Simulation summary

Ag1 Se2 Y1 (space group P$\bar{3}$m1) | r²SCAN | rigidity modulus 17.4 GPa | elastic modulus 47.6 GPa | Poisson's ratio (μ) 0.37 | ρ 6.10 g cm⁻³ | inverse volume compressibility 60.9 GPa | A$_{U}$ 3.6; vs experiment: Ag1 Se2 Y1 (orthorhombic, AgErSe2 type, P212121): density = 5.79 g/cm³ (X-ray density)
Cu4 Sn1 Zn8 (space group I4/mmm) | r²SCAN | rigidity modulus 10.3 GPa | elastic modulus 29.9 GPa | Poisson's ratio (μ) 0.45 | ρ 7.97 g cm⁻³ | inverse volume compressibility 102 GPa | A$_{U}$ 15
B7 Ca9 F2 Li5 O21 (space group P1) | r²SCAN | rigidity modulus 35.1 GPa | elastic modulus 93.0 GPa | Poisson's ratio (μ) 0.33 | ρ 2.76 g cm⁻³ | inverse volume compressibility 87.8 GPa | A$_{U}$ 0.87
C7H6AgN5 (space group P21/c) | r²SCAN+rVV10 | rigidity modulus 9.6 GPa | elastic modulus 25.5 GPa | Poisson's ratio (μ) 0.32 | ρ 2.39 g cm⁻³ | inverse volume compressibility 19.2 GPa | A$_{U}$ 8.4
Hf1 Pd2 Zr3 (space group P4mm) | r²SCAN | rigidity modulus 52.4 GPa | elastic modulus 139 GPa | Poisson's ratio (μ) 0.33 | ρ 9.29 g cm⁻³ | inverse volume compressibility 132 GPa | A$_{U}$ 0.52
CaTiSi2O7 (space group C2) | r²SCAN | rigidity modulus 71.2 GPa | elastic modulus 186 GPa | Poisson's ratio (μ) 0.31 | ρ 3.38 g cm⁻³ | inverse volume compressibility 155 GPa | A$_{U}$ 0.49
Al4 Hf1 V2 (space group I4/mmm) | r²SCAN | rigidity modulus 98.7 GPa | elastic modulus 235 GPa | Poisson's ratio (μ) 0.19 | ρ 5.83 g cm⁻³ | inverse volume compressibility 125 GPa | A$_{U}$ 0.27
YScRu (space group P-62m) | r²SCAN | rigidity modulus 30.8 GPa | elastic modulus 83.5 GPa | Poisson's ratio (μ) 0.35 | ρ 6.06 g cm⁻³ | inverse volume compressibility 95.3 GPa | A$_{U}$ 0.28
Ge2 Ta1 Ti2 (space group P4/mbm) | r²SCAN | rigidity modulus 97.8 GPa | elastic modulus 245 GPa | Poisson's ratio (μ) 0.25 | ρ 8.75 g cm⁻³ | inverse volume compressibility 160 GPa | A$_{U}$ 0.23
Ba3 P4 Pd4 (space group C2/m) | r²SCAN | rigidity modulus 33.0 GPa | elastic modulus 86.3 GPa | Poisson's ratio (μ) 0.31 | ρ 6.66 g cm⁻³ | inverse volume compressibility 71.8 GPa | A$_{U}$ 0.34
Mg2B25 (space group P-4n2) | r²SCAN | rigidity modulus 196 GPa | elastic modulus 446 GPa | Poisson's ratio (μ) 0.14 | ρ 2.55 g cm⁻³ | inverse volume compressibility 204 GPa | A$_{U}$ 0.06
Ba1 O8 P2 V1 (space group P$\bar{1}$) | r²SCAN+U | rigidity modulus 37.0 GPa | elastic modulus 85.8 GPa | Poisson's ratio (μ) 0.16 | ρ 3.96 g cm⁻³ | inverse volume compressibility 36.5 GPa | A$_{U}$ 1.7
Ni1 Se5 Y6 (space group C2/m) | r²SCAN | rigidity modulus 44.9 GPa | elastic modulus 110 GPa | Poisson's ratio (μ) 0.23 | ρ 5.67 g cm⁻³ | inverse volume compressibility 66.8 GPa | A$_{U}$ 0.39
monoclinic calcium pyroniobate | r²SCAN | rigidity modulus 67.8 GPa | elastic modulus 172 GPa | Poisson's ratio (μ) 0.27 | ρ 4.49 g cm⁻³ | inverse volume compressibility 121 GPa | A$_{U}$ 0.56; vs experiment: density = 4.39 g/cm³
La2Ni3ZnGe4 (space group P-4m2) | r²SCAN | rigidity modulus 58.7 GPa | elastic modulus 150 GPa | Poisson's ratio (μ) 0.28 | ρ 7.66 g cm⁻³ | inverse volume compressibility 112 GPa | A$_{U}$ 0.32
NaBr·2H$_{2}$O (space group P2$_{1}$/c) | r²SCAN+rVV10 | rigidity modulus 6.5 GPa | elastic modulus 17.7 GPa | Poisson's ratio (μ) 0.35 | ρ 2.29 g cm⁻³ | inverse volume compressibility 19.9 GPa | A$_{U}$ 0.74; vs experiment: density = 2180 kg/m³ (298 K)
N2 S1 Sr2 (space group C2/c) | r²SCAN | rigidity modulus 32.4 GPa | elastic modulus 81.2 GPa | Poisson's ratio (μ) 0.25 | ρ 3.79 g cm⁻³ | inverse volume compressibility 54.7 GPa | A$_{U}$ 0.80
Co1 Fe1 Ni2 (space group P4/mmm) | r²SCAN | rigidity modulus 87.5 GPa | elastic modulus 230 GPa | Poisson's ratio (μ) 0.32 | ρ 8.87 g cm⁻³ | inverse volume compressibility 210 GPa | A$_{U}$ 4.2
Sc4Co (space group I4/m) | r²SCAN | rigidity modulus 31.6 GPa | elastic modulus 81.3 GPa | Poisson's ratio (μ) 0.29 | ρ 3.73 g cm⁻³ | inverse volume compressibility 62.7 GPa | A$_{U}$ 2.5
orthorhombic barium metaniobate (space group C222$_{1}$) | r²SCAN | rigidity modulus 59.2 GPa | elastic modulus 148 GPa | Poisson's ratio (μ) 0.25 | ρ 5.61 g cm⁻³ | inverse volume compressibility 94.1 GPa | A$_{U}$ 0.32; vs experiment: BaNb2O6 (orthorhombic): density = 5.44 g/cm³ (298 K)
C1 Ge2 Mo2 Y1 (space group P4/mmm) | r²SCAN | rigidity modulus 78.2 GPa | elastic modulus 204 GPa | Poisson's ratio (μ) 0.30 | ρ 7.46 g cm⁻³ | inverse volume compressibility 172 GPa | A$_{U}$ 0.86
Cr1 Ga3 Ge2 Y3 (space group P$\bar{6}$2m) | r²SCAN | rigidity modulus 58.9 GPa | elastic modulus 143 GPa | Poisson's ratio (μ) 0.21 | ρ 6.23 g cm⁻³ | inverse volume compressibility 82.5 GPa | A$_{U}$ 0.16
Mn1 O4 Ti1 (space group I$\bar{4}$m2) | r²SCAN+U | rigidity modulus 77.5 GPa | elastic modulus 205 GPa | Poisson's ratio (μ) 0.32 | ρ 4.23 g cm⁻³ | inverse volume compressibility 188 GPa | A$_{U}$ 0.82
Co2 Rh1 Y5 (space group I4/mcm) | r²SCAN | rigidity modulus 13.0 GPa | elastic modulus 36.6 GPa | Poisson's ratio (μ) 0.41 | ρ 6.00 g cm⁻³ | inverse volume compressibility 69.6 GPa | A$_{U}$ 1.0
B10 Cs2 Na2 O17 (space group C2/c) | r²SCAN | rigidity modulus 24.9 GPa | elastic modulus 61.0 GPa | Poisson's ratio (μ) 0.22 | ρ 3.01 g cm⁻³ | inverse volume compressibility 30.4 GPa | A$_{U}$ 4.3
Ni1 Pd4 V5 (space group P4/mmm) | r²SCAN | rigidity modulus 78.0 GPa | elastic modulus 202 GPa | Poisson's ratio (μ) 0.30 | ρ 8.92 g cm⁻³ | inverse volume compressibility 165 GPa | A$_{U}$ 2.3
C1 S1 Te2 Y4 (space group P2/m) | r²SCAN | rigidity modulus 55.0 GPa | elastic modulus 135 GPa | Poisson's ratio (μ) 0.23 | ρ 5.71 g cm⁻³ | inverse volume compressibility 81.7 GPa | A$_{U}$ 0.32
Hf2 In3 Ti1 (space group Cmmm) | r²SCAN | rigidity modulus 60.3 GPa | elastic modulus 151 GPa | Poisson's ratio (μ) 0.25 | ρ 10 g cm⁻³ | inverse volume compressibility 102 GPa | A$_{U}$ 0.54
Cu3 Ga8 W2 (space group I$\bar{4}$3d) | r²SCAN | rigidity modulus 63.5 GPa | elastic modulus 163 GPa | Poisson's ratio (μ) 0.28 | ρ 8.76 g cm⁻³ | inverse volume compressibility 124 GPa | A$_{U}$ 0.68
NbSbSe4 (space group C2/m) | r²SCAN+rVV10 | rigidity modulus 23.4 GPa | elastic modulus 57.2 GPa | Poisson's ratio (μ) 0.22 | ρ 5.79 g cm⁻³ | inverse volume compressibility 27.8 GPa | A$_{U}$ 3.3
MnHC2O3 (space group P21/c) | r²SCAN | rigidity modulus 18.7 GPa | elastic modulus 50.1 GPa | Poisson's ratio (μ) 0.34 | ρ 2.91 g cm⁻³ | inverse volume compressibility 47.8 GPa | A$_{U}$ 3.6
Ca3 Sn1 Te4 (space group Cmmm) | r²SCAN+rVV10 | rigidity modulus 26.2 GPa | elastic modulus 65.3 GPa | Poisson's ratio (μ) 0.24 | ρ 4.83 g cm⁻³ | inverse volume compressibility 42.7 GPa | A$_{U}$ 1.1